Computed values

NiCo3Mn4 [I4/mmm] / PET-OMat-S (machine-learned potential) / bulk elastic modulus: 168 GPa
AlAgZr [P6_3/mmc] / EAM (force field) (remark: doubtful: it relaxed to a cell whose proportions differ from the given one's by over 8%) / bulk elastic modulus: 102 GPa
CsLiTeBr2Cl4 [C2] / SevenNet-l3i5+D3(BJ) (machine-learned potential) / bulk elastic modulus: 12 GPa
OsRuTe4 [P2/m] / PET-OMAD-S (machine-learned potential) / bulk elastic modulus: 114 GPa
Al4SrBaO8 [P1] / rigid-ion Morse (force field) / bulk elastic modulus: 66 GPa
Tl2AlGaSe4 [I-42m] / PBEsol+D3 / bulk elastic modulus: 38 GPa
Rh4MgSr [F-43m] / HSE / bulk elastic modulus: 138 GPa
Zr5RuCo4 [P4/mmm] / GGA-PBEsol / bulk elastic modulus: 148 GPa